DFT results

Task: estimate the mTASK result for a (010)-oriented TiRuSi surface (space group Pnma, no. 62) (5.9 Å thick film).
Answer: D(E) averaged from about 0.2 eV below to about 0.2 eV above E_F 0.597 states/eV per atom

Q: What does HSEsol give for a (10-10)-oriented HfIrIn surface (space group P-62m, no. 189) (22.1 Å thick film)?
A: The D(E) averaged from about 0.2 eV below to about 0.2 eV above E_F is 0.186 states/eV per atom.

Task: estimate the DFT-LDA result for a (010)-oriented WAs2 surface (space group C2/m, no. 12) (8.2 Å thick film).
Answer: D(E) averaged from about 0.2 eV below to about 0.2 eV above E_F 0.544 states/eV per atom

Task: estimate the N12 result for the (311) face of damiaoite (PtIn2) (9.6 Å thick film).
Answer: D(E) averaged from about 0.2 eV below to about 0.2 eV above E_F 0.543 states/eV per atom

Q: What does DFT (PBEsol) give for a (10-11)-oriented PdAu2 surface (space group R-3m, no. 166) (6.1 Å thick film)?
A: The D(E) averaged from about 0.2 eV below to about 0.2 eV above E_F is 0.578 states/eV per atom.

Task: estimate the hybrid DFT (HSE06) result for the (100) surface of TaRh (space group Pmma) (13.6 Å film).
Answer: D(E) averaged from about 0.2 eV below to about 0.2 eV above E_F 0.512 states/eV per atom

Task: estimate the hybrid DFT (HSE06) result for a (001)-oriented LaFeAl4 surface (space group Pmma, no. 51) (13.8 Å thick film).
Answer: D(E) averaged from about 0.2 eV below to about 0.2 eV above E_F 0.422 states/eV per atom

Q: What does DFT (PBEsol) give for the (100) surface of FeGe2 (space group I4/mcm) (8.7 Å film)?
A: The D(E) averaged from about 0.2 eV below to about 0.2 eV above E_F is 0.690 states/eV per atom, the spin polarisation near the Fermi level is -20.32 % and the largest atomic spin magnetic moment is 1.338 Bohr magnetons.

Task: estimate the HSEsol result for a (110) slab of ThAu2In (about 12 Å thick, with palladium in place of the outermost gold).
Answer: D(E) averaged from about 0.2 eV below to about 0.2 eV above E_F 0.393 states/eV per atom

Q: What does DFT-LDA give for MgTi2Nb (space group P4/mmm, no. 123)?
A: The D(E) averaged from about 0.2 eV below to about 0.2 eV above E_F is 1.299 states/eV per atom and the ⟨v_F⟩ is 2.604 10⁵ m/s.

Q: What does WC give for a (111)-oriented YGa3 surface (space group Pm-3m, no. 221) (7.3 Å thick film)?
A: The D(E) averaged from about 0.2 eV below to about 0.2 eV above E_F is 0.611 states/eV per atom.

Q: What does DFT-LDA give for a (110)-oriented AgZn4 surface (space group I4/m, no. 87) (13.0 Å thick film)?
A: The D(E) averaged from about 0.2 eV below to about 0.2 eV above E_F is 0.318 states/eV per atom.